First-principles data

Calculations on the Si_Ir–O_Ir pair (with O off-center) in iridium (#225) (108-site supercell) with RPBE on rescaled r2SCAN geometries (remark: not checked against measurements; may include binding to the vacancy beside O; the interaction reaches far, so further shells and periodic images may matter; only an order of magnitude, with no vibrational entropy) yield a log₁₀ K_pair at 100 °C (dilute-limit equilibrium ratio of pair concentration to the product of isolated-solute concentrations, all per host atom) of 17.3 and a log₁₀ K_pair at 400 °C (dilute-limit equilibrium ratio of pair concentration to the product of isolated-solute concentrations, all per host atom) of 9.8.
Calculations on N2 dissociation (N2* → 2 N*) on Rh(211) with 9.4 preadsorbed NH per nm² (1.07 nm² cell) with r2SCAN+rVV10//rev-vdW-DF2 (remark: the same calculation in rev-vdW-DF2 missed its lab check on clean surfaces' barriers; the layer rearranges into a higher form than its reference, and a lower one may exist; the barrier may be too high, as the path starts above the reactants' lowest state; the slab's lower magnetic state isn't used) yield a reverse barrier height, E_b,rev, from products at infinite separation on the surface of 1.02 eV.
With HISS, we obtain for Sn on Al's site in alpha-Al2O3 (R-3c) (net spin 0 μB at charge +1 and 1 μB at charge 0) (remark: one charge is never the lowest (negative U)) a configuration coordinate displacement ΔQ for the +1/0 transition of 2.55 amu^½ Å and a largest atomic displacement between the +1 and 0 charge states of 0.19 angstrom.
With harmonic transition-state theory on optB88-vdW//rev-vdW-DF2, we obtain for the reaction SiCl4* → SiCl3* + Cl* on Si-terminated tetragonal WSi2(112) precovered with 14.5 Si per nm² (1.24 nm² cell) (remark: the same calculation in rev-vdW-DF2 missed its lab check on clean surfaces' barriers; an adsorbed state may be short-lived; the search may have missed a lower arrangement of the layer; the saddle is mainly another motion than the bond's breaking) a 200 °C forward rate constant, log10(k/s⁻¹) of 7.6, a 300 °C forward rate constant, log10(k/s⁻¹) of 8.4 and a 400 °C forward rate constant, log10(k/s⁻¹) of 9.0.
Calculations on the reaction SiClI* → SiCl* + I* on Ni/Si-terminated NiSi(010) (axes b < a < c) with optB88-vdW//rev-vdW-DF2 (remark: the same calculation in rev-vdW-DF2 missed its lab check) yield a forward barrier E_a,fwd, referenced to the adsorbed reactant of 0.23 eV.
Calculations on a chromium atom occupying a silicon lattice site in beta-silicon carbide (3C polytype, charge 0, spin 1, about Td symmetry, nucleus: Si with 4 C at 1.89 Å, 5.34 Å from the atom with the most spin, mean of 12 alike) with PBEsol on HSE06 geometries yield an atomic spin population (Voronoi partitioning) of 0.001 electrons.
Calculations on the reaction SiHCl3* → SiHCl2* + Cl* on Si-terminated MnP-type RhSi(011) (axes b < a < c) precovered with 3.8 CH2CHCH2 per nm² (1.58 nm² cell) with harmonic transition-state theory on r2SCAN+rVV10//rev-vdW-DF2 (remark: the same calculation in rev-vdW-DF2 missed its lab check on clean surfaces' barriers; the layer has a lower arrangement that the search missed; the layer rearranges into a higher form than its reference, and a lower one may exist; any barrier to entering the layer is left out; the saddle is mainly another motion than the bond's breaking; may be too fast, as any rise to the separated fragments isn't counted; further bonds break past the saddle) yield a log10 of the probability of reaction per impinging gas molecule at 300 °C, provided the layer does not block it of -4.9.
Calculations on MoOCl4* dissociation to MoOCl3* + Cl* on B/Mo(321) with 16.2 B atoms/nm² (1.11 nm² cell) with harmonic transition-state theory on optB88-vdW//rev-vdW-DF2 (remark: the same calculation in rev-vdW-DF2 missed its lab check on clean surfaces' barriers; the search may have missed a lower arrangement of the layer; may be too fast, as any rise to the separated fragments isn't counted) yield a log10 of the reactive sticking coefficient at 300 °C of 0.0.
Calculations on an osmium atom occupying a gallium lattice site in wurtzite gallium nitride (#186) (charge +2, spin 1/2, about Cs symmetry, nucleus: Ga with 4 N at 1.92 to 2.01 Å, 3.19 Å from the atom with the most spin) with PBEsol on HSE06 geometries yield a ⁶⁹Ga quadrupole coupling constant of 20.7 MHz and an atomic spin population (Voronoi partitioning) of -0.001 electrons.
With detailed balance with unit sticking on rev-vdW-DF2, we obtain for Al(C2H5)2Cl* on Al/Ru-terminated RuAl(110) (remark: this method missed its lab check on binding energies; some starts fell apart, so it may be short-lived) a base-10 logarithm of the desorption rate constant in s⁻¹ at 200 °C of -5.8, a base-10 logarithm of the desorption rate constant in s⁻¹ at 300 °C of -1.5 and a base-10 logarithm of the desorption rate constant in s⁻¹ at 400 °C of 1.5.
With RPBE ΔSCF on r2SCAN+rVV10 geometries, we obtain for a C atom (bonded to H and 2 C, and to 2 Pd of the surface) of intact adsorbed Ru(EtCp)2 on clean (111) surface of palladium (coverage 0.95 per nm²) (remark: its lab check passed, but had no case like this; partly dissociated, with a bond stretched by over 18%) a C 1s BE (vs. E_F, one-point calibration to experiment) of 284.13 eV.
Calculations on the reaction In-O + NH3 → In-NH2 + H-O of one molecule with one In-O bond in amorphous phase of In2O3 (at one 2.15 Å bond picked for a low product, with the attacked In bonded to 6 O, and the leaving O to 4 In at angles of 95°, 103° and 124° to the bond, in the product) with r2SCAN+rVV10 (remark: a learned potential made the glass; other bonds change too) yield a net Bader charge of the indium atom under attack of 1.92 e, a partial charge (Bader) on the leaving O of -1.34 e, a Bader charge q of the N from the incoming molecule of -1.44 e and a Bader charge on the transferred H atom of 0.64 e.